Relaxed structures from a DFT study of OH adsorbed on Rh(211) precovered with 9.4 CO per nm²

They can include metastable forms and reference structures, such as a clean host or a free molecule. Learned potentials proposed many of the starting structures, and made any amorphous part.

A slab (C10HO11Rh72), relaxed in rev-vdW-DF2 with the first 36 atoms held:
94
Lattice="10.4379 0 0 -2.0876 10.227 0 0 0 25" pbc="T T F"
Rh 9.394 0.852 6
Rh 7.307 2.557 6
Rh 5.219 4.261 6
Rh 3.131 5.966 6
Rh 1.044 7.67 6
Rh -1.044 9.375 6
Rh 3.479 0 6.778
Rh 1.392 1.704 6.778
Rh -0.696 3.409 6.778
Rh 7.654 5.114 6.778
Rh 5.567 6.818 6.778
Rh 3.479 8.523 6.778
Rh 5.915 0.852 7.556
Rh 3.827 2.557 7.556
Rh 1.74 4.261 7.556
Rh -0.348 5.966 7.556
Rh 8.002 7.67 7.556
Rh 5.915 9.375 7.556
Rh 0 0 8.334
Rh 8.35 1.704 8.334
Rh 6.263 3.409 8.334
Rh 4.175 5.114 8.334
Rh 2.088 6.818 8.334
Rh 0 8.523 8.334
Rh 2.436 0.852 9.112
Rh 0.348 2.557 9.112
Rh 8.698 4.261 9.112
Rh 6.611 5.966 9.112
Rh 4.523 7.67 9.112
Rh 2.436 9.375 9.112
Rh 6.959 0 9.89
Rh 4.871 1.704 9.89
Rh 2.783 3.409 9.89
Rh 0.696 5.114 9.89
Rh -1.392 6.818 9.89
Rh 6.959 8.523 9.89
Rh 9.39 0.855 10.64
Rh 7.311 2.553 10.645
Rh 3.131 5.969 10.636
Rh 1.036 7.669 10.646
Rh -1.046 9.37 10.65
Rh 5.218 4.252 10.651
Rh 1.378 1.691 11.414
Rh 7.647 5.101 11.42
Rh 5.559 6.802 11.424
Rh 3.46 8.503 11.426
Rh 1.384 10.218 11.422
Rh 9.732 3.388 11.465
Rh 5.905 0.84 12.201
Rh 3.832 2.573 12.223
Rh 1.738 4.258 12.173
Rh -0.346 5.944 12.227
Rh 8.01 7.68 12.194
Rh 5.907 9.359 12.189
Rh 8.34 1.689 12.984
Rh 6.269 3.389 12.976
Rh 2.052 6.787 12.959
Rh 8.336 10.225 12.968
Rh 4.152 5.086 13.081
Rh -0.032 8.511 13.105
Rh 2.431 0.861 13.726
Rh 6.594 5.95 13.746
Rh 0.313 2.496 13.846
Rh 4.478 7.652 13.848
Rh 8.636 4.199 13.865
Rh 2.411 9.329 13.864
Rh 2.803 3.384 14.537
Rh 0.719 5.191 14.544
Rh 6.99 8.568 14.54
Rh 7.033 0.058 14.553
Rh 4.922 1.744 14.589
Rh 9.033 6.785 14.562
C 4.886 5.874 14.879
C 0.578 9.41 14.899
C 3.186 8.164 15.318
C 8.071 3.849 15.594
C 0.369 2.06 15.653
C 6.386 9.863 15.948
O 1.942 4.503 16.021
O 4.756 5.57 16.024
C -0.106 6.34 16.017
C 7.761 7.429 16.015
O 0.28 9.308 16.042
C 5.996 0.904 16.079
C 4.006 2.691 16.065
H 2.553 5.159 16.425
O 2.961 7.872 16.43
O 7.746 3.646 16.679
O 0.417 1.847 16.781
O 6.673 10.194 17.029
O 0.119 6.509 17.147
O 7.535 7.179 17.133
O 5.984 0.81 17.242
O 3.961 2.845 17.219

A slab (C10HO11Rh72), relaxed in rev-vdW-DF2 with the first 36 atoms held:
94
Lattice="10.4379 0 0 -2.0876 10.227 0 0 0 25" pbc="T T F"
Rh 9.394 0.852 6
Rh 7.307 2.557 6
Rh 5.219 4.261 6
Rh 3.131 5.966 6
Rh 1.044 7.67 6
Rh -1.044 9.375 6
Rh 3.479 0 6.778
Rh 1.392 1.704 6.778
Rh -0.696 3.409 6.778
Rh 7.654 5.114 6.778
Rh 5.567 6.818 6.778
Rh 3.479 8.523 6.778
Rh 5.915 0.852 7.556
Rh 3.827 2.557 7.556
Rh 1.74 4.261 7.556
Rh -0.348 5.966 7.556
Rh 8.002 7.67 7.556
Rh 5.915 9.375 7.556
Rh 0 0 8.334
Rh 8.35 1.704 8.334
Rh 6.263 3.409 8.334
Rh 4.175 5.114 8.334
Rh 2.088 6.818 8.334
Rh 0 8.523 8.334
Rh 2.436 0.852 9.112
Rh 0.348 2.557 9.112
Rh 8.698 4.261 9.112
Rh 6.611 5.966 9.112
Rh 4.523 7.67 9.112
Rh 2.436 9.375 9.112
Rh 6.959 0 9.89
Rh 4.871 1.704 9.89
Rh 2.783 3.409 9.89
Rh 0.696 5.114 9.89
Rh -1.392 6.818 9.89
Rh 6.959 8.523 9.89
Rh 9.395 0.853 10.646
Rh 7.308 2.553 10.64
Rh 5.218 4.251 10.649
Rh 3.131 5.965 10.637
Rh 1.034 7.673 10.64
Rh -1.041 9.377 10.647
Rh 7.644 5.098 11.416
Rh 5.558 6.803 11.42
Rh 3.462 8.506 11.409
Rh 1.38 1.693 11.455
Rh 9.724 3.393 11.458
Rh 1.393 10.213 11.461
Rh 5.906 0.85 12.198
Rh 3.805 2.558 12.239
Rh 1.738 4.256 12.18
Rh -0.342 5.937 12.217
Rh 8.003 7.67 12.186
Rh 5.915 9.374 12.184
Rh 8.337 1.693 12.979
Rh 6.257 3.383 12.978
Rh 2.062 6.805 12.967
Rh -0.014 8.51 12.978
Rh 8.344 10.215 12.975
Rh 4.144 5.085 13.088
Rh 4.508 7.673 13.732
Rh 0.301 2.517 13.85
Rh 6.587 5.946 13.758
Rh 2.422 9.302 13.835
Rh 2.394 0.78 13.871
Rh 8.63 4.223 13.85
Rh 2.808 3.393 14.548
Rh 0.732 5.215 14.543
Rh -1.369 6.843 14.535
Rh 6.978 8.563 14.526
Rh 7.024 0.054 14.561
Rh 4.92 1.738 14.582
C 4.836 5.973 14.852
C 7.899 4.056 15.549
C 2.617 8.61 15.55
C 2.08 0.14 15.576
C -0.004 2.362 15.671
C -0.008 6.511 15.944
C 6.375 9.838 15.947
C 4.124 2.849 16.024
O 1.907 4.479 16.042
O 4.625 5.815 16.016
C 7.799 7.446 15.996
C 6.112 1.044 16.071
H 2.526 5.12 16.458
O 7.49 3.954 16.621
O 2.699 8.237 16.639
O -0.193 9.993 16.65
O -0.153 2.31 16.81
O 0.27 6.775 17.047
O 6.687 10.148 17.028
O 7.595 7.199 17.12
O 6.177 1.088 17.235
O 4.188 3.111 17.159

A slab (C10HO11Rh72), relaxed in rev-vdW-DF2 with the first 36 atoms held:
94
Lattice="10.4379 0 0 -2.0876 10.227 0 0 0 25" pbc="T T F"
Rh 9.394 0.852 6
Rh 7.307 2.557 6
Rh 5.219 4.261 6
Rh 3.131 5.966 6
Rh 1.044 7.67 6
Rh -1.044 9.375 6
Rh 3.479 0 6.778
Rh 1.392 1.704 6.778
Rh -0.696 3.409 6.778
Rh 7.654 5.114 6.778
Rh 5.567 6.818 6.778
Rh 3.479 8.523 6.778
Rh 5.915 0.852 7.556
Rh 3.827 2.557 7.556
Rh 1.74 4.261 7.556
Rh -0.348 5.966 7.556
Rh 8.002 7.67 7.556
Rh 5.915 9.375 7.556
Rh 0 0 8.334
Rh 8.35 1.704 8.334
Rh 6.263 3.409 8.334
Rh 4.175 5.114 8.334
Rh 2.088 6.818 8.334
Rh 0 8.523 8.334
Rh 2.436 0.852 9.112
Rh 0.348 2.557 9.112
Rh 8.698 4.261 9.112
Rh 6.611 5.966 9.112
Rh 4.523 7.67 9.112
Rh 2.436 9.375 9.112
Rh 6.959 0 9.89
Rh 4.871 1.704 9.89
Rh 2.783 3.409 9.89
Rh 0.696 5.114 9.89
Rh -1.392 6.818 9.89
Rh 6.959 8.523 9.89
Rh 9.397 0.857 10.643
Rh 7.309 2.553 10.64
Rh 5.219 4.252 10.648
Rh 3.131 5.966 10.645
Rh 1.034 7.669 10.648
Rh -1.049 9.377 10.639
Rh 7.646 5.099 11.412
Rh 5.558 6.799 11.413
Rh 3.462 8.511 11.414
Rh 1.378 10.218 11.412
Rh 1.38 1.693 11.455
Rh 9.732 3.397 11.455
Rh 5.917 0.855 12.187
Rh 3.799 2.561 12.234
Rh 1.739 4.262 12.189
Rh -0.339 5.94 12.233
Rh 8.004 7.674 12.186
Rh 5.906 9.366 12.188
Rh 8.339 1.694 12.973
Rh 6.261 3.38 12.971
Rh -0.029 8.517 12.971
Rh 8.341 10.216 12.973
Rh 4.162 5.067 13.084
Rh 2.043 6.799 13.084
Rh 6.606 5.953 13.739
Rh 2.422 9.371 13.739
Rh 4.506 7.652 13.797
Rh 2.396 0.772 13.863
Rh 0.299 2.5 13.858
Rh 8.624 4.209 13.862
Rh 7.01 0.036 14.54
Rh 6.981 8.58 14.538
Rh 4.883 1.716 14.555
Rh 2.813 3.394 14.558
Rh 0.673 5.143 14.558
Rh -1.385 6.834 14.552
C 4.922 5.892 14.872
C 2.699 7.712 14.873
C 7.906 3.91 15.546
C 2.22 0.025 15.551
C 0.061 2.239 15.676
C 5.743 0.581 16.008
C 4.142 2.806 16.034
O 4.765 5.661 16.028
C -0.169 6.329 16.032
C 7.755 7.433 16.001
O 2.502 7.514 16.029
C 6.278 9.816 15.976
O 1.895 4.453 16.05
H 2.464 5.148 16.453
O 7.494 3.738 16.607
O 0.029 9.826 16.616
O -0.053 2.12 16.814
O 5.538 0.303 17.124
O 7.516 7.164 17.112
O 6.52 10.108 17.08
O 4.219 3.025 17.175
O 0.026 6.452 17.174

A slab (C10HO11Rh72), relaxed in rev-vdW-DF2 with the first 36 atoms held:
94
Lattice="10.4379 0 0 -2.0876 10.227 0 0 0 25" pbc="T T F"
Rh 9.394 0.852 6
Rh 7.307 2.557 6
Rh 5.219 4.261 6
Rh 3.131 5.966 6
Rh 1.044 7.67 6
Rh -1.044 9.375 6
Rh 3.479 0 6.778
Rh 1.392 1.704 6.778
Rh -0.696 3.409 6.778
Rh 7.654 5.114 6.778
Rh 5.567 6.818 6.778
Rh 3.479 8.523 6.778
Rh 5.915 0.852 7.556
Rh 3.827 2.557 7.556
Rh 1.74 4.261 7.556
Rh -0.348 5.966 7.556
Rh 8.002 7.67 7.556
Rh 5.915 9.375 7.556
Rh 0 0 8.334
Rh 8.35 1.704 8.334
Rh 6.263 3.409 8.334
Rh 4.175 5.114 8.334
Rh 2.088 6.818 8.334
Rh 0 8.523 8.334
Rh 2.436 0.852 9.112
Rh 0.348 2.557 9.112
Rh 8.698 4.261 9.112
Rh 6.611 5.966 9.112
Rh 4.523 7.67 9.112
Rh 2.436 9.375 9.112
Rh 6.959 0 9.89
Rh 4.871 1.704 9.89
Rh 2.783 3.409 9.89
Rh 0.696 5.114 9.89
Rh -1.392 6.818 9.89
Rh 6.959 8.523 9.89
Rh 9.397 0.856 10.649
Rh 7.309 2.556 10.643
Rh 5.221 4.253 10.638
Rh 3.132 5.967 10.638
Rh -1.052 9.372 10.646
Rh 1.038 7.668 10.652
Rh 7.651 5.104 11.423
Rh 5.557 6.798 11.422
Rh 3.465 8.512 11.422
Rh 1.381 10.214 11.418
Rh 1.378 1.687 11.457
Rh 9.73 3.399 11.457
Rh 5.922 0.853 12.187
Rh 3.797 2.556 12.218
Rh 1.733 4.26 12.18
Rh -0.337 5.949 12.238
Rh 8.002 7.664 12.197
Rh 5.905 9.366 12.193
Rh 8.337 1.699 12.976
Rh 6.251 3.401 12.974
Rh 4.165 5.07 12.969
Rh -0.022 8.517 12.98
Rh 8.342 10.215 12.985
Rh 2.062 6.787 13.09
Rh 2.433 9.356 13.746
Rh 8.627 4.225 13.847
Rh 6.565 5.947 13.774
Rh 4.515 7.626 13.829
Rh 2.411 0.785 13.857
Rh 0.308 2.505 13.852
Rh 7.005 0.047 14.543
Rh 4.892 1.737 14.534
Rh 2.868 3.46 14.541
Rh 0.677 5.134 14.552
Rh -1.372 6.863 14.584
Rh 7.003 8.602 14.559
C 2.729 7.677 14.892
C 5.334 6.454 15.271
C 2.309 0.063 15.562
C 7.957 3.95 15.556
C 0.124 2.245 15.677
C 4.334 3.052 15.916
C 5.749 0.636 16.008
O 1.924 4.466 16.044
C -0.168 6.265 16.046
O 2.484 7.481 16.04
C 6.287 9.911 15.961
C 8.045 7.767 16.082
O 5.158 6.184 16.399
H 2.437 5.188 16.472
O 7.598 3.778 16.637
O 0.158 9.873 16.634
O 0.05 2.131 16.818
O 8.621 0.021 17.049
O 4.566 3.42 16.998
O 5.542 0.4 17.134
O 0.03 6.33 17.193
O 7.976 7.735 17.245

A slab (C10HO11Rh72), relaxed in rev-vdW-DF2 with the first 36 atoms held:
94
Lattice="10.4379 0 0 -2.0876 10.227 0 0 0 25" pbc="T T F"
Rh 9.394 0.852 6
Rh 7.307 2.557 6
Rh 5.219 4.261 6
Rh 3.131 5.966 6
Rh 1.044 7.67 6
Rh -1.044 9.375 6
Rh 3.479 0 6.778
Rh 1.392 1.704 6.778
Rh -0.696 3.409 6.778
Rh 7.654 5.114 6.778
Rh 5.567 6.818 6.778
Rh 3.479 8.523 6.778
Rh 5.915 0.852 7.556
Rh 3.827 2.557 7.556
Rh 1.74 4.261 7.556
Rh -0.348 5.966 7.556
Rh 8.002 7.67 7.556
Rh 5.915 9.375 7.556
Rh 0 0 8.334
Rh 8.35 1.704 8.334
Rh 6.263 3.409 8.334
Rh 4.175 5.114 8.334
Rh 2.088 6.818 8.334
Rh 0 8.523 8.334
Rh 2.436 0.852 9.112
Rh 0.348 2.557 9.112
Rh 8.698 4.261 9.112
Rh 6.611 5.966 9.112
Rh 4.523 7.67 9.112
Rh 2.436 9.375 9.112
Rh 6.959 0 9.89
Rh 4.871 1.704 9.89
Rh 2.783 3.409 9.89
Rh 0.696 5.114 9.89
Rh -1.392 6.818 9.89
Rh 6.959 8.523 9.89
Rh 9.395 0.853 10.645
Rh 7.295 2.553 10.646
Rh 5.215 4.264 10.638
Rh 3.14 5.964 10.636
Rh 1.042 7.663 10.648
Rh -1.044 9.365 10.654
Rh 1.373 1.687 11.419
Rh 9.728 3.394 11.414
Rh 7.639 5.107 11.41
Rh 3.472 8.501 11.413
Rh 1.383 10.209 11.412
Rh 5.561 6.803 11.465
Rh 5.928 0.852 12.218
Rh 3.815 2.542 12.187
Rh 1.732 4.255 12.189
Rh -0.345 5.972 12.192
Rh 7.989 7.679 12.237
Rh 5.914 9.37 12.183
Rh 6.238 3.412 12.967
Rh 4.162 5.096 12.973
Rh 2.088 6.787 12.966
Rh 8.299 1.685 13.078
Rh 0.003 8.478 13.107
Rh 8.322 10.187 13.068
Rh 8.673 4.261 13.732
Rh 2.452 9.359 13.727
Rh 2.422 0.825 13.817
Rh 0.308 2.535 13.818
Rh 6.566 5.884 13.859
Rh 4.456 7.597 13.859
Rh 2.821 3.437 14.524
Rh 0.7 5.142 14.541
Rh 4.829 10.212 14.542
Rh 4.89 1.767 14.566
Rh -1.387 6.803 14.59
Rh 6.972 8.501 14.553
C 0.679 0.842 14.916
C 8.852 2.593 14.867
C 0.79 9.272 14.887
C 6.575 5.29 15.617
C 3.928 7.261 15.604
O 0.435 0.574 16.046
O 8.612 2.39 16.013
C 4.13 3.002 15.992
C 1.484 3.922 15.962
O 0.704 9.043 16.047
O 6.058 9.57 16.038
C 5.778 0.81 16.056
C -0.065 6.192 16.059
C 8.2 7.863 16.06
H 8.724 0.044 16.416
O 6.601 4.976 16.723
O 3.615 7.046 16.69
O 4.321 3.299 17.104
O 1.247 3.598 17.059
O 5.747 0.627 17.206
O 0.104 6.358 17.198
O 8.213 8.034 17.211
